DFT results

When one impact of a neutral 15 eV Ar atom on F-terminated Si(100)-(2×1) (one F per dimer atom) (incident along the normal, aimed at a point 0.1 Å from the highest atom, which is F, on a line that passes 0.11 Å from F 1.5 Å above the top and 0.60 Å from Si at the top, slab at 0 K) is calculated with RPBE on r²SCAN geometries (remark: not checked against measurements; one trajectory, not a mean), the lasting energy change (of the relaxed slab and whatever left it, at rest, over the untouched slab and the free projectile) is 3.76 eV.